RPBE//r2SCAN+rVV10 run on bare GaAs(110), etch step HF(g) → F (on 1 Ga) + H (on 1 As) (HF splitting its H-F bond, starting over Ga and As), 1.35 nm² cell (remark: not checked against measurements) finished: forward barrier from the adsorbed state = 0.36 eV, barrier height relative to the separated reactants = 0.14 eV, activation energy of the reverse reaction = 0.45 eV
DFT-HSE06 run on extra Se atom on the S side of free-standing Janus monolayer MoSSe in the 2H phase (remark: such sites, shapes and spins missed their lab check) finished: overall spin moment when the charge is +1 = 1 Bohr magnetons, overall spin moment when the charge is 0 = 0.0 Bohr magnetons
DFT-HSE06 run on HfZrO4 in Cmmm, C_i, Δμi = 0 for all elements, relative to the elemental phases (remark: a lower state may be missing; not checked against measurements) finished: energy of defect formation with the Fermi level at the gap centre = 3.23 eV, stable charge state q at midgap EF = 4 e, formation energy at the VBM for charge state +4 = -7.41 eV, formation energy at the VBM for charge state -2 = 12.77 eV
rev-vdW-DF2 run on the reaction SiH2F* → SiHF* + H* on Si-terminated hexagonal MoSi2(10-11) finished: transition-state Si–H bond length for the bond being broken = 1.94 Å, magnitude of the TS imaginary frequency with the slab atoms held fixed = 156 cm-1, Q_ads^TS (Bader, net) = -0.34 e, ZPE(TS) − ZPE(reactant state) = -0.06 eV
rev-vdW-DF2 run on adsorbate-free Si(001)-(2x1), band of the Si-H stretch of SiH bonded to C and two Cl (one mode per cell) at the reacting site after the step SiH2Cl2(g) → SiHCl2* + H* (at the two atoms of one dimer (bare Si and bare C)), cell area 2.4 nm² (remark: the product may have lower forms) finished: harmonic vibrational frequency = 2141 cm-1
r2SCAN on r2SCAN+rVV10 geometries run on borophosphosilicate glass (Si28B6P4O75, B:P:Si = 3:2:14), reaction Si-O + H2 → Si-H + H-O of one molecule with one Si-O bond, for one representative 1.62 Å Si–O bond, attacked Si coordinated by 4 O, leaving O by 2 Si, Si–O–Si angle 143° (remark: not checked against measurements; the glass is a bond-switching model) finished: energy of the molecular precursor state relative to the gas-phase molecule plus the empty glass = 0.10 eV
CCSD(T)//PBE0-D3(BJ) run on gas-phase reaction Mg(allyl)2 → Mg(allyl) + allyl (remark: not checked against measurements; the program warned about an electronic state) finished: bond dissociation energy at 298 K (as an enthalpy) = 216.6 kJ mol⁻¹
DFT-r2SCAN run on amorphous InGaZnO4 with a low mass density of 4.75 g cm⁻³, Zn atom (with a share of the trapped electrons; neighbours O at 1.92, 1.95 and 1.99 Å; nearest metal In at 2.68 Å; 1.59 Å from the defect) at an O vacancy (charge 0; the missing O was bonded to 1 In and 3 Zn; nearest metals Zn at 1.6 Å, In at 1.6 Å, Zn at 2.3 Å, Zn at 3.0 Å and Zn at 3.1 Å) (remark: a learned potential made the glass; includes a lasting rearrangement of the glass) finished: defect-induced increase in the s-electron population of the atom's sphere = 0.04